According to HSE06, V_Al in α-aluminium oxide (charge +1, spin 1, about C1 symmetry, nucleus: Al with 6 O at 1.82 to 1.98 Å, 1.93 Å from the atom with the most spin) (remark: the state is in doubt; the isotropic part lacks core polarization) has an aluminum-27 A-tensor principal value closest to zero of -11.2 MHz, an aluminum-27 A-tensor principal value ranked second by magnitude of -13.0 MHz and a principal ²⁷Al hyperfine coupling of largest magnitude of -13.3 MHz.
At the transition-state theory on rev-vdW-DF2//r2SCAN+rVV10 level, the reaction [C4H11N]* + MoO2Cl2 → [C4H11N]·MoO2Cl2 at a full inhibitor layer of butylamine (bound by BuNH2 → C4H11N*; 1.7 per nm²), less one molecule per cell, on amorphous Si3N4 with 4.3 NH2 and 4.3 NH per nm² (1.16 nm² cell, gas at 10 Pa) (remark: not checked against measurements; its edge-sharing tetrahedra may be unusually reactive; one patch of a glass that a learned potential made; the reference layer relaxed to a lower form; the slab has a lower form; with estimated vibrations) shows a log10(net TOF / s⁻¹) at 250 °C, without competing reactions of -5.7, a log10(net TOF / s⁻¹) at 400 °C, without competing reactions of -4.3 and a log10(net TOF / s⁻¹) at 550 °C, without competing reactions of -3.5.
According to RPBE//rev-vdW-DF2, the reaction Al(Cp)* → Al* + (Cp)* on Al/Co-terminated CoAl(110) (remark: this method puts whole depositions too far uphill) has a ΔrE for separately adsorbed species of 1.15 eV.
According to PBEsol ΔSCF on r2SCAN+rVV10 geometries, a Cl atom (bonded to Si of the surface; one of 2 alike) of reacted SnCl4 (split into Cl2Sn (on Si) and 2 × Cl (on Si)) on Si(100)-p(2×2) (clean, buckled dimers) (at a coverage of 0.85/nm²) (remark: not checked against measurements; other products may be lower) has a Cl 2p3/2 XPS chemical shift referenced to the Cl atom bonded to Sn in the free SnCl4 molecule of -2.20 eV.
At the HSE06 on r2SCAN geometries level, a Ga atom (bonded to 4 O at 1.83 to 1.91 Å) in non-crystalline In–Ga–Zn oxide with [In]:[Ga]:[Zn] = 2:2:1 (non-defective cell, melt-quench realization 3) (remark: such values missed their lab check; a learned potential made the glass) shows a NQCC C_Q for Ga-71 of -15.3 MHz.
At the RPBE//rev-vdW-DF2 level, Ru(cod) adsorbed on Ru(0001) (cod: 1,5-cyclooctadiene) (remark: the same calculation in rev-vdW-DF2 missed its lab check) shows an E_form (ref. Ru(s), CH4(g), H2(g)) of 9.79 eV.
At the r2SCAN-D4//ωB97X-D3(BJ) level, the gas-phase dissociative ionization e⁻ + NbO(NH2)2 → Nb(NH2)2 + O⁺ + 2 e⁻ (remark: not checked against measurements) shows an Eth (thermochemical, 0 K) of 21.59 eV.
At the LC-ωPBE-D3(BJ)/SMD//B3LYP-D4 level, the silicon nitride wet-etch step in which aqueous HF with HCl breaks the Si-N bond of the model cluster Si(NH2)3-N(SiH3)2 (3 additional explicit water molecules, 1 M preassociated etchant, associative pathway) (remark: this method missed its lab check) shows a Gibbs free energy of TS4 (Si–F bond formation) relative to the separated reactants at 25 °C of -65.4 kJ/mol, a free energy ΔG of the fourth reaction intermediate referenced to infinitely separated reactants (adduct, 25 °C) of -160.6 kJ/mol, a ΔG(TS5) vs. separated reactants (2 H transfers, 25 °C) of -85.4 kJ/mol, a G_rel of the 5th intermediate (adduct, T = 25 °C, referenced to separated reactants) of -96.1 kJ/mol, a G_rel of the 6th TS (Si–N bond scission, T = 25 °C, zero at separated reactants) of -81.5 kJ/mol and a ΔG(separated reactants → product complex) at 25 °C of -186.5 kJ/mol.
At the r2SCAN+rVV10//rev-vdW-DF2 level, the reaction 1/2 [RhCl(CO)2]2(g) → Rh(s) + 2 CO(g) + Cl(g) (remark: this method missed its lab check, putting depositions too far uphill) shows an electronic reaction energy ΔEr of 4.02 eV, a ΔG at 200 °C with each gas at 1 bar of 2.34 eV, a ΔG at 300 °C with each gas at 1 bar of 2.02 eV and a ΔG at 400 °C with each gas at 1 bar of 1.70 eV.
According to LAK, orthorhombic YNi4Si (space group No. 65) (cell chosen so that a < b) (remark: not checked against measurements) has a resistivity–mean free path product for transport along a, constant-λ approximation of 15.2 ×10⁻¹⁶ Ω m², a ρλ along the b axis at constant λ of 9.52 ×10⁻¹⁶ Ω m², a resistivity–mean free path product for transport along c, constant-λ approximation of 10.6 ×10⁻¹⁶ Ω m² and a direction-averaged ρ₀λ product (constant mean free path approximation) of 11.3 ×10⁻¹⁶ Ω m².
At the LAK level, orthorhombic YAuAl (space group No. 62) (at the r2SCAN equilibrium geometry, lattice constants ordered b < a < c) shows a G/A (ballistic) across (001) of 0.325 ×10¹⁵ S/m², a G/A (ballistic) across (100) of 0.325 ×10¹⁵ S/m², a G/A (ballistic) across (010) of 0.555 ×10¹⁵ S/m², a G/A (ballistic) across (110) of 0.497 ×10¹⁵ S/m², a G/A (ballistic) across (101) of 0.330 ×10¹⁵ S/m² and a G/A (ballistic) across (011) of 0.519 ×10¹⁵ S/m².
At the r2SCAN+rVV10 level, tetrakis(dimethylamido)hafnium adsorbed on a full inhibitor layer of pyridine (bound by pyridine → C5H4N* + ½ H2; 4.6 per nm²), less one molecule per cell, on bare Mo(110) (1.54 nm² cell) (remark: not checked against measurements) shows an adsorption energy of the intact molecule, negative when bound of -0.72 eV.
At the HSE06 on r2SCAN geometries level, a Zn atom (neighbours O at 1.91, 1.98 and 2.01 Å; H at 1.74 Å; nearest metal Ga at 2.91 Å; 1.74 Å from the defect) at an O vacancy holding two H (charge +2; as one H on metal and a hydroxyl; the missing O was bonded to 2 In, 1 Ga and 1 Zn; nearest metals In at 2.0 Å, Zn at 2.1 Å, Ga at 2.3 Å, In at 2.8 Å and Zn at 3.2 Å) in InGaZnO4 (amorphous) (remark: such values missed their lab check; a learned potential made the glass; the sign means little, as η is near 1) shows a ⁶⁷Zn NMR quadrupolar coupling parameter C_Q of -18.1 MHz and an EFG asymmetry parameter η of 0.87.
According to PBEsol, filled β-Mn-type Mo3Pt2N (r2SCAN lattice parameters and atomic positions) has a ρ₀λ product (constant mean free path approximation) of 63.3 ×10⁻¹⁶ Ω m².
According to PBEsol ΔSCF on HSE06 geometries, a Hf atom (bonded to 7 O at 2.01 to 2.24 Å; 3.0 Å into the amorphous HfO2 from the interface) in a stack of HfO2 on GaAs(110) (remark: atoms' shifts narrowly missed their lab check; one small model of the interface; a final state kept from drawing electrons into an empty level; the frozen core made Hf's shifts 21% too large in test molecules) has an EB − ⟨EB⟩ for Hf 4f (average taken inside the amorphous HfO2) of -0.12 eV, a ΔEB(Hf 4f, initial state) relative to the amorphous HfO2 interior mean of -0.06 eV and a final-state contribution to the Hf 4f core-level shift relative to the mean line inside the amorphous HfO2 of -0.06 eV.
At the r2SCAN+rVV10 level, the reaction C4H10O3P* → C4H9* + HO3P* at a full inhibitor layer of butylphosphonic acid (bound by BuPO3H2 → PC4H10O3* + H*; 3.8 per nm²) on clean (001) surface of C54-TiSi2 (1.57 nm² supercell) (remark: this method missed its lab check on layers' densities and losses; the products may lie far above their lowest places; the slab has a lower form) shows an E_rxn, adsorbed final state of 2.32 eV.
According to r2SCAN+rVV10, MoCl5 adsorbed on a full inhibitor layer of benzotriazole (bound by benzotriazole → C6H4N3* + ½ H2; 5.0 per nm²), less one molecule per cell, on clean TiN (100) facet (1.78 nm² supercell) (remark: it binds more strongly between the inhibitors; its electronic state is in doubt; the adsorbed precursor is ionized, so this holds only at about one per cell) has a closest approach of the molecule's Cl to any inhibitor H atom of 2.75 Å, a z-position of the precursor Mo relative to the top heavy atom of the undisturbed layer of 3.1 Å and a net molecular charge in the adsorbed state (Bader partitioning) of -0.60 e.
At the HSE06 ΔSCF level, an O atom (bonded to 2 Si at 1.62 to 1.65 Å with an angle of 132°; 3.1 Å from the defect's centre; 1.5 Å into the amorphous SiO2 from the interface) at a Si dangling bond (backed by three Si, a centre of the Pb family) (charge 0; spin moment 1 μB; 0.9 Å into the Si from the interface) in a stack of structural model 3 of SiO2 on (001)-oriented Si (remark: atoms' shifts narrowly missed their lab check; one small model of the interface; the mean of any spin-split line) shows a change in the same atom's O 1s binding energy on introducing the defect of -0.01 eV.
According to PBEsol on r2SCAN geometries, an extra Co atom in amorphous CaMgSi2O6 (mean over cells' lowest sites) (remark: not checked against measurements; a learned potential made the glass; an electronic state is unsure; this method may prefer other sites) has an acceptor ionization energy (-1/0) of 3.38 eV.
According to RPBE ΔSCF on r2SCAN+rVV10 geometries, an O atom (in C6H15O3Si; bonded to C and Si, and to Ir of the surface) of reacted Si(OEt)4 (split into C6H15O3Si (on Ir and O) and C2H5O (on Ir)) on Ir(111), with a quarter layer of O in fcc hollows (2×2) (coverage 0.98 per nm²) (remark: not checked against measurements; other products may be lower) has a core-level O 1s binding-energy shift (relative to O bonded to C and Si in gaseous Si(OEt)4, after adding the adsorbate-free surface's work function) of -0.15 eV.
According to ωB97M(2)//PBE0-D3(BJ), the gas-phase reaction [Bi(OSiMe3)3]2 → 2 Bi(OSiMe3)3 (remark: not checked against measurements) has a dissociation enthalpy ΔH at 298 K of 92.8 kJ/mol.
At the transition-state theory on HSE06-D3(BJ)//r2SCAN+rVV10 level, bis(ethylcyclopentadienyl)ruthenium adsorbed on a full inhibitor layer of acetic acid (bound by AcOH + OH* → C2H3O2* + H2O; 3.4 per nm²) on W native oxide, modeled as a-WO3 with 4.1 OH/nm² (1.46 nm² supercell) (remark: not checked against measurements; its electronic state is in doubt; may be too low, as electrons probably enter the slab's coarsely sampled conduction band; one patch of a glass that a learned potential made; with estimated vibrations) shows an Arrhenius Ea for molecular desorption at 250 °C of 0.81 eV, a log10 of the molecular desorption rate constant in s⁻¹ at 150 °C of 8.5, a log10 of the molecular desorption rate constant in s⁻¹ at 250 °C of 10.4 and a log10 of the molecular desorption rate constant in s⁻¹ at 350 °C of 11.6.
At the r²SCAN level, an extra Ru atom in borosilicate glass with four B to 15 Si (charge -1, mean over cells' lowest sites) (remark: this method missed its lab check; the glass is a bond-switching model) shows a shortest interatomic distance from Ru of 1.98 Å.
According to RPBE on rescaled r2SCAN geometries, a freestanding (110) thin film (t = 0.67 nm) of cubic wolfram (space group No. 229) (3 ML thick) has a Fermi-level DOS per atom of 0.899 states/(eV atom).